DFT results

With harmonic transition-state theory on RPBE//rev-vdW-DF2, we obtain for the reaction Rh(C2H4)2(acac)* → Rh(C2H4)(acac)* + C2H4* on Rh(211) precovered with 7.3 CO per nm² (1.78 nm² cell, acac: acetylacetonate) (remark: the barrier may be far too high, as the path may not begin at the reactant's lowest pose; a lower path may have been missed; DFT didn't follow the whole path; may be too fast, as any rise to the separated fragments isn't counted; the reactant is unbound in this method, so this means little) a log10(k1/s⁻¹), forward step, T = 200 °C of -18.8, a log10(k1/s⁻¹), forward step, T = 300 °C of -13.4 and a log10(k1/s⁻¹), forward step, T = 400 °C of -9.6.

With r2SCAN+rVV10, we obtain for the reaction NH2* → NH* + H* (decomposition of an adsorbed fragment; the group's H moves to a surface N atom that is three or more bonds from its site, and its N atom bonds to a surface In atom that is two bonds from its site) at two bonded surface atoms (In-NH2 and N-H) on otherwise clean (101̄0)-oriented InN surface (1.61 nm² cell) (remark: the surface rearranged as it relaxed) a ZPE correction to the barrier of -0.14 eV and a ZPE(final state) − ZPE(initial state) of -0.03 eV.

Calculations on a surface Ti atom (bonded to 5 N, and to Si of the adsorbate; level with the adsorbate-free surface's top heavy atom) beside the adsorbed product of the step Si2H6 → SiH3* + SiH3* on bare TiN(100) (coverage 0.86 per nm²) with r2SCAN on r2SCAN+rVV10 geometries (remark: the product may have lower forms) yield a ground-state q_Bader(Ti) of 1.76 e and a q_Bader(Ti) with the core hole (hole charge included) of 1.37 e.

With DFT-r2SCAN, we obtain for an O atom (bonded to 1 In and 2 Ga; 2.90 Å from the defect) at an O vacancy with one H 3.4 Å away (charge -1; as H on metal; the missing O was bonded to 3 In and 1 Ga; the metals nearest to the vacant site are In at 1.5 Å, In at 2.0 Å, Ga at 2.2 Å, In at 3.3 Å and Ga at 3.6 Å) in amorphous ternary oxide containing indium and gallium in a mole ratio of 1 to 1 (remark: such values missed their lab check; a learned potential made the glass; metals trap two of the electrons, and in HSE06 such forms are almost never as stable as charge +1) a C_Q(¹⁷O) of 4.90 MHz and an EFG asymmetry parameter η of 0.22.

Calculations on InGaZnO4 (R3m) with Ta on 4% of the In sites (4.9×10²⁰ cm⁻³) (crystal with Ga and Zn in separate layers, periodic array of neutral dopants, at the undoped r2SCAN lattice, no spin-orbit coupling) with TASK on r2SCAN geometries (remark: not checked against measurements) yield a spectral weight retained by the unfolded band at EF of 70 %, a tantalum admixture in the band at the Fermi energy of 19 % and a Fermi-surface band character from the original atom on the dopant site, before substitution of 1.1 %.

With DD-PBE0 on HSE06 geometries, we obtain for the Zr–Ge complex (Zr_{Al}–Ge_{Al}) in aluminum nitride (AlN) (charge +1, spin 1/2, about Cs symmetry, nucleus: Ge with 4 N at 1.85 to 1.89 Å, part of the defect, 3.35 Å from the atom with the most spin) (remark: this charge is never the stable one) a ⁷³Ge NQCC (eQV_zz/h) of 12.2 MHz and a Voronoi spin population of the atom of 0.022 electrons.

Calculations on GaSb (space group F-43m) doped with 2.7×10²⁰ cm⁻³ S occupying 1.56% of the Sb sublattice (periodic array of neutral dopants, at the undoped r2SCAN+rVV10 lattice, no spin-orbit coupling) with LAK on r2SCAN geometries (remark: the same calculation in HSE06 missed its lab check; the sampled k-points may miss some valleys) yield an increase in the optical gap ΔEg,opt (undoped host, equal electron density in jellium) of 0.384 eV, an optical mass m_opt with the donors replaced by host atoms and jellium at the same free-electron count of 0.162 mₑ and an unscreened plasma energy ħω_p of the undoped host at the same electron density in jellium of 1.53 eV.

Calculations on the Ge–C complex (Ge_{Al}–C_{Al}) in sapphire (aluminum oxide) (charge -1, spin 1/2, about C3 symmetry, nucleus: Ge with 3 O at 1.89 Å and 1 C at 1.91 Å, part of the defect and with the most spin) with PBEsol on HSE06 geometries (remark: this charge is never the stable one) yield a ⁷³Ge NQCC (eQV_zz/h) of 114 MHz and a Voronoi spin population of the atom of 0.428 electrons.

Calculations on Ru(OH)Cl(CO)₃ + H₂O → Ru(OH)₂(CO)₃ + HCl (gas-phase protonolysis) with collision-limit rate theory on ωB97M-V//ωB97X-D3(BJ) (remark: this method missed its lab check on rates; no saddle was found, and the real rate may be far lower) yield a base-10 logarithm of an upper limit to the limiting high-pressure rate constant k∞ in cm³ molecule⁻¹ s⁻¹ at 100 °C of -22.2, a base-10 logarithm of an upper limit to the limiting high-pressure rate constant k∞ in cm³ molecule⁻¹ s⁻¹ at 200 °C of -19.4, a base-10 logarithm of an upper limit to the limiting high-pressure rate constant k∞ in cm³ molecule⁻¹ s⁻¹ at 300 °C of -17.6 and a base-10 logarithm of an upper limit to the limiting high-pressure rate constant k∞ in cm³ molecule⁻¹ s⁻¹ at 400 °C of -16.3.

With transition-state theory on HSE06-D3(BJ)//r2SCAN+rVV10, we obtain for the etch step (*N)2(*NH)SiCl + Cl2(g) → (*N)(*NH)SiCl2 + *NCl (Cl2 breaking the Si-N back bond (to *N)) on β-Si₃N₄(0001) with 6.0 × 10¹⁴ NH₂/cm² and 6.0 × 10¹⁴ NH/cm² (1.50 nm² cell) (remark: r2SCAN+rVV10 missed its lab check on barriers; a lower path may exist) a log10 of the elementary-step rate per free surface site in s⁻¹ from the gas at p = 1 Torr and T = 25 °C of -50.8, a log10 of the elementary-step rate per free surface site in s⁻¹ from the gas at p = 1 Torr and T = 250 °C of -28.4, a log10 of the elementary-step rate per free surface site in s⁻¹ from the gas at p = 1 Torr and T = 600 °C of -16.2, a common logarithm of the rate coefficient in s⁻¹ for crossing the barrier from the adsorbed state at 25 °C of -49.0, a common logarithm of the rate coefficient in s⁻¹ for crossing the barrier from the adsorbed state at 250 °C of -22.8 and a common logarithm of the rate coefficient in s⁻¹ for crossing the barrier from the adsorbed state at 600 °C of -8.8.

Calculations on an Rh atom dissolved interstitially in amorphous LaAlO₃ (charge +1, Fermi level at mid-gap, mean over cells' lowest sites) with HSE06 on r2SCAN geometries (remark: not checked against measurements; a learned potential made the glass) yield an insertion energy relative to an isolated Rh atom of -3.07 eV.

Calculations on Ga on Si's site next to Ga on Si's site in diamond cubic Si (Fd-3m) (net spin 0 μB at charge 0 and 1 μB at charge -1) with DFT-HSE06 (remark: such barriers missed their lab check, and real ones can be far lower) yield an electron capture barrier from Marcus theory (initial charge state 0) of 0.08 eV and a Marcus barrier for hole capture in charge state -1 of 0.06 eV.

Calculations on the reaction AsH3(g) + Cl* → AsH2* + HCl(g) (exchange with a surface group; the two bonds swap partners) at a surface Ge atom on Cl-covered Ge(001)-2×1 (2.56 nm² cell) with r2SCAN+rVV10 (remark: not checked against measurements; a higher saddle may lie on the way; the saddle covers only a later part of the step; the saddle covers only part of the step) yield a reverse reaction barrier relative to the adsorbed product state of 0.64 eV.

Calculations on substitutional Ru on the Sn site (Ru_{Sn}) in rutile stannic oxide (charge 0, spin 1, about D2h symmetry, nucleus: Sn with 6 O at 2.05 to 2.10 Å, 3.7 Å from the atom with the most spin, mean of 4 alike) with r2SCAN on HSE06 geometries yield a Voronoi spin population of the atom of 0.003 electrons.

Calculations on Ge in place of one Si atom 5.1 Å below the Si/Ti-terminated Ti5Si3(0001) surface with rev-vdW-DF2 (remark: run without spin, though it may be magnetic) yield a perpendicular height of germanium measured from the outermost atoms of the clean surface of -5.12 Å, an off-site relaxation distance of germanium of 0.02 Å, a d_min(Ge–Ti) of 2.58 Å, a d_min(Ge–Si) of 3.02 Å, a net charge on germanium (Bader partitioning) of -1.53 e and a maximum displacement of the host atoms of 0.04 Å.

Calculations on single Nb atom on unsupported 1H-phase MoTe₂ monolayer with one Mo atom removed with HSE06+rVV10 on r2SCAN+rVV10 geometries (remark: not checked against measurements; a trap on the path costs more to leave; leaving the opening costs more) yield a through-plane migration barrier across the sheet from the landing site of 0.13 eV.

With RPBE//rev-vdW-DF2, we obtain for SiH₃SiHSiH₃* → SiH₃SiH* + SiH₃* on Si-terminated Mo₅Si₃(110) (remark: not checked against measurements) a ΔE of reaction with adsorbates at infinite separation of -0.86 eV.

With r2SCAN+rVV10, we obtain for substitutional Sn on the Se site (Sn_{Se}) in rocksalt lead(II) selenide a shortest Sn–Se separation, defect charge +4 of 2.71 Å, an off-center displacement of Sn (charge state +4) of 2.11 Å, a shortest Sn–Pb separation, defect charge -1 of 3.02 Å, an off-center displacement of Sn (charge state -1) of 0.01 Å, a shortest Sn–Pb separation, defect charge -2 of 2.99 Å and an off-center displacement of Sn (charge state -2) of 0.01 Å.

Calculations on interstitial N (Nᵢ) in 3C-silicon carbide (net spin 1 μB at charge +2 and 0 μB at charge +1) with DFT-r2SCAN (remark: the spin is unsure; a lower electronic state was found; such values missed their lab check) yield a Franck–Condon shift dFC in charge state +2, from the geometry of charge state +1 of 0.40 eV, a Huang–Rhys factor in charge state +2, starting from the geometry of charge state +1 of 6.3, an effective phonon energy ħΩ in charge state +2, along the +2/+1 configuration coordinate of 57 meV, a Franck–Condon shift dFC in charge state +1, from the geometry of charge state +2 of 0.45 eV, a Huang–Rhys factor in charge state +1, starting from the geometry of charge state +2 of 6.6 and an effective phonon energy ħΩ in charge state +1, along the +2/+1 configuration coordinate of 62 meV.

With ωB97M-V/SMD//B3LYP-D4, we obtain for the oxidation of the Ge–Si bond in Ge(OH)₃-SiH₃ (a cluster model of SiGe) by aqueous H₂O₂ in the presence of F⁻ (3 further explicit waters, etchant at 1 mol/L, its parts already together, multistep oxidation) (remark: this method missed its lab check) an electronic energy of the third intermediate relative to the separated reactants (with the bond broken and nothing in its place) of -114.2 kJ/mol, an Eel(TS4, Si–F cleavage) − Eel(separated reactants) of -60.8 kJ/mol, an electronic energy of the fourth intermediate relative to the separated reactants (with the bond broken and nothing in its place) of -79.9 kJ/mol, an electronic energy of the fifth transition state relative to the separated reactants (Ge-O forms, O-O breaks and H transfer) of -10.1 kJ/mol and an electronic energy of the post-reactive complex measured from the reactants at infinite separation of -520.1 kJ/mol.

Calculations on Bi-doped Si₃Ge (P-4m2, 0.521% of Si sites substituted, 1.9×10²⁰ cm⁻³) (ordered alloy, periodic array of neutral dopants, site beside 2 Si and 2 Ge, at the undoped r2SCAN lattice, site symmetry mm2, no spin-orbit coupling) with LAK on r2SCAN geometries (remark: the same calculation in HSE06 missed its lab check; another form is close in energy, and other methods may prefer it) yield a c-axis electron conductivity mass of the pristine host under equivalent rigid-band n-type doping of 0.315 mₑ and a m*_opt ⊥ c (undoped host, rigid bands, same n) of 0.557 mₑ.

With DFT-HSE06, we obtain for interstitial P in Ge4SeS3 (P-1) (an ordered alloy) (remark: a lower state may be missing; a further charge may be stable; this method missed its lab check) a lowest stable charge state q of -1 e.

With PBEsol on r2SCAN geometries, we obtain for substitutional Fe on the Nb site (Fe_{Nb}) in N3 Nb4 (I4/mmm) (the lowest of the inequivalent sites) (remark: not checked against measurements) a dissolution energy of Fe with elemental bulk Fe and Nb as reference states of 2.39 eV.

Calculations on the Na–Cu complex (Na_{Zn}–Cu_{Zn}) in zinc(II) oxide (ZnO) (charge -1, spin 1/2, about Cs symmetry, nucleus: O with 4 Zn at 1.97 to 1.99 Å, 4.92 Å from the atom with the most spin, mean of 2 alike) with DFT-HSE06 yield a ¹⁷O isotropic hyperfine coupling constant of -1.22 MHz, an axial component of the ¹⁷O hyperfine tensor, (A∥ − A_iso)/2 of -0.40 MHz, a nuclear quadrupole coupling constant of ¹⁷O of 0.17 MHz, an EFG asymmetry parameter η of 0.42, a Voronoi spin population of the atom of 0.002 electrons and a spin-up minus spin-down p occupation in the atom's PAW sphere of 0.002 electrons.